Simulation summary

1. hexagonal K2GeF6 in P63mc, No. 186: r2SCAN+U, at the ground state's structure estimated energy gap from the Eu²⁺ 5d level to the bottom of the conduction band -0.06 eV
2. cubic perovskite RbMgF3: r2SCAN+U, at the ground state's structure estimated energy gap from the Eu²⁺ 5d level to the bottom of the conduction band 0.71 eV
3. barite-type SrBeF4: r2SCAN+U, at the ground state's structure estimated energy gap from the Eu²⁺ 5d level to the bottom of the conduction band 0.76 eV
4. rhombohedral SrSiF6 in R-3m, No. 166: r2SCAN+U, at the ground state's structure estimated energy gap from the Eu²⁺ 5d level to the bottom of the conduction band 0.94 eV